With PBEsol, we obtain for Fe3WCo2Ni2 (Cmm2) an average distance d_avg from Fe to the 12 nearest atoms of 2.498 angstrom.